harmonic transition-state theory on RPBE//rev-vdW-DF2 run on reaction Ru(cymene)(chd)* → Ru(cyclo[C(CH(CH3)2)CHCHC(CH2)CHCH])(chd)* + H* on Ru(0001), chd: 1,3-cyclohexadiene, cymene: p-cymene (remark: an adsorbate's ring lies on the surface, and has nearly left its metal) finished: log10 of the backward rate constant in s⁻¹ (300 °C, per site at unit coverages) = -5.7
harmonic transition-state theory on rev-vdW-DF2 run on reaction Si2H6* → 2 SiH3* on Rh(111) precovered with 2.5 Me-amd per nm², 1.57 nm² cell, Me-amd: N,N'-dimethylacetamidinate (remark: this method missed its lab check on clean surfaces' barriers; a bond is so stretched that an adsorbate may be little more than its pieces; the path may rise further; only an estimate, as no saddle converged; further bonds break past the saddle) finished: log10 of the backward rate constant in s⁻¹ (300 °C, per site at unit coverages) = -26.6
harmonic transition-state theory on rev-vdW-DF2 run on reaction step from MoF6* and Si(CH3)3* to MoF5* and SiF(CH3)3* on the Mo(110) facet (remark: this method missed its lab check on barriers; only an estimate, as no saddle converged; further bonds break past the saddle) finished: log10 of the backward rate constant in s⁻¹ (300 °C, per site at unit coverages) = -1.7
harmonic transition-state theory on RPBE//rev-vdW-DF2 run on the reaction SiH3N(CH3)2* → N(CH3)2* + SiH3* on Ni/Si-terminated NiSi(010) (axes b < a < c) (remark: a pose with a barely broken bond is lower) finished: log10 of the backward rate constant in s⁻¹ (300 °C, per site at unit coverages) = 9.2